DFT results

* FeGd3O6 [Cmc21]: r2SCAN meta-GGA formation energy -3.24 eV per atom
* AlCoPu [P-62m]: r2SCAN meta-GGA density 10.45 g/cm³, energy above competing phases 87 meV/atom, cohesive energy 4.15 eV/atom, states at Fermi level 1.05 per eV per atom
* Ni8Mg [P4/mmm]: r2SCAN meta-GGA formation energy -0.01 eV per atom
* NbReB [Cmcm]: r2SCAN meta-GGA volume 12.5 Å³ per atom
* Be5Mn9Si13 [I4mm]: r2SCAN meta-GGA energy above competing phases 3 meV/atom, cohesive energy 4.30 eV/atom, states at Fermi level 0.24 per eV per atom
* TlCa3As [Cmmm]: r2SCAN meta-GGA calculated band gap 0.00 eV
* Sn2InKS6 [Cm]: G₀W₀@r²SCAN (with r²SCAN's spin-orbit coupling added) calculated least direct gap by G0W0 with spin-orbit coupling 3.31 eV, calculated excess of the least direct gap over the band gap by G0W0 with spin-orbit coupling 0.24 eV
* FeMnO2 [R-3m]: r2SCAN meta-GGA net magnetic moment 0.00 μB per atom
* Cr2LiCl6 [C2]: r²SCAN+U largest atomic moment 3.42 μB, magnetisation 0.45 T, lead of parallel spins over the best other order 12 meV per magnetic atom
* SrCdSn [P63mc]: r2SCAN meta-GGA density 6.03 g/cm³, cohesive energy 2.67 eV/atom, states at Fermi level 0.05 per eV per atom
* TaFeMg2O6 [R3]: r²SCAN+U formation energy -2.79 eV per atom
* ordered Cs0.4Rb0.4K0.2F [P42/m]: r2SCAN meta-GGA formation energy -2.86 eV per atom
* Cu2SrO3 [Cmmm]: r²SCANh band gap by r2SCANh 2.31 eV, excess of the least direct gap over the band gap by r2SCANh 0.48 eV
* manganese metagermanate [R3c], double counting: following, kelvin: 600: PBEsol+DMFT at 600 K magnetic ions' share of the states at the poorer edge of the gap by DMFT, taken as 0 if there is no gap or a wide band sets it 0.0 %, mean lasting moment of the Mn atoms by DMFT 4.9 μB
* CaLiSbO4 [P2/m]: r2SCAN meta-GGA calculated band gap 3.11 eV
* MnTiGe [P-62m], double counting: fixed, kelvin: 600: PBEsol+DMFT at 600 K with a fixed double counting magnetic ions' share of the states at the poorer edge of the gap by DMFT, taken as 0 if there is no gap or a wide band sets it 0.0 %, mean lasting moment of the Mn atoms by DMFT 2.1 μB
* ScCuSrS3 [Cmcm]: r²SCAN+rVV10 calculated least direct gap 1.32 eV
* TcCuLa2O6 [P21/c]: r²SCAN+rVV10 density 7.13 g/cm³, cohesive energy 6.27 eV/atom
* ZnBeK2As2 [Pmmn]: r²SCAN+rVV10 net magnetic moment 0.00 μB per atom
* W3Ta4BH [Amm2]: r2SCAN meta-GGA largest atomic moment 0.05 μB, magnetisation 0.03 T, size of the spin polarisation at Fermi level 5 %
* V2BeO6 [I4/mmm], temperature: 800: PET-OMAD corrected by PBEsol, by heating in classical dynamics temperature of its mean structure's first change of symmetry in dynamics under a potential corrected by DFT 75 K
* KCu2F6 [Ima2]: r2SCAN meta-GGA spin polarisation of a current along its best direction 0.0 %, largest altermagnetic splitting 0.00 eV, mean altermagnetic splitting 0.000 eV, lead of the best altermagnetic order over the best other -6.8 meV per magnetic atom
* MgNiO2 [P4/mmm]: r²SCAN+rVV10 formation energy -2.14 eV per atom
* PtMnSe3 [R-3]: r²SCAN+rVV10 density 7.74 g/cm³, energy above competing phases 119 meV/atom, cohesive energy 4.06 eV/atom